Computed values

At the r²SCAN level, HfZr2Ir2In3 (Amm2) shows an ε″ (interband, 3 eV) of 15 and an ε″ (interband, 5 eV) of 12. According to r²SCAN, Ba$_{2}$ZnSc(BO$_{3}$)$_{3}$ (P$\bar{1}$) has a per-atom electron population of the occupied B(2p) states of 1.0, a normalized first moment of the occupied B 2p projected density of states about the VBM of -4.22 eV, a per-atom electron population of the occupied O(2p) states of 5.1 and a normalized first moment of the occupied O 2p projected density of states about the VBM of -2.55 eV. According to r²SCAN+U, GdCrF$_{6}$ (R$\bar{3}$) has a conduction-band effective mass parallel to the ab plane of 12 m₀ and an electron m* (∥ c) of 7.8 m₀. According to r²SCAN, BiTiNbO6 (P1) has an elastic constant C$_{44}$ of 77.7 GPa, an elastic constant C$_{55}$ of 60.7 GPa, an elastic constant C$_{66}$ of 72.6 GPa, an elastic constant C$_{14}$ of 4.0 GPa, an elastic constant C$_{15}$ of -11.5 GPa and an elastic constant C$_{16}$ of 20.4 GPa. At the r²SCAN+rVV10 level, Mo3Se4S2 (P3m1) shows an energy separation between the two highest valence bands of 0.12 eV. At the r²SCAN level, EuPt$_{4}$B (P6/mmm) shows a CIE L* of 80, an a* value of -1, a colour coordinate b* of 5 and a CIELAB chroma C* of 5. At the r²SCAN level, Ta$_{2}$MoB$_{2}$ (P4/mbm) shows a C$_{abs}$/V of a small sphere in water (400–700 nm) of 10 μm²/μm³ and a C$_{abs}$/V of a small sphere in water (700–1350 nm) of 3.8 μm²/μm³. According to r²SCAN, Sr$_{4}$Rh$_{3}$C$_{5}$ (C2/m) has an elastic constant C$_{11}$ of 114 GPa, an elastic constant C$_{12}$ of 36.8 GPa, an elastic constant C$_{13}$ of 84.1 GPa, an elastic constant C$_{22}$ of 161 GPa, an elastic constant C$_{23}$ of 42.8 GPa and an elastic constant C$_{33}$ of 99.3 GPa.